Computed values

## monoclinic ordered Sn₀.₅Ge₀.₅Se [P2₁/m, monoclinic], two-dimensional crystal, 1 layer thick
rev-vdW-DF2 results
ionization potential: 4.9 eV

## tetragonal BCLa [I4mm, tetragonal]
DFT-PBEsol results
density of states within about 0.4 eV of the Fermi level: 0.474 states/eV per atom

## ε-indium monoselenide
DFT (LDA) results
formation energy: -0.5 eV per atom
experiment: InSe (phase not stated): formation enthalpy = -118 kJ/mol, or -0.6115 eV/atom (powder, 298.15 K, uncertainty 13 kJ/mol, auxiliary data not documented, oxygen combustion calorimetry)

## TiNbC2 [R-3m]
DFT-PBE results
formation energy: -0.8 eV per atom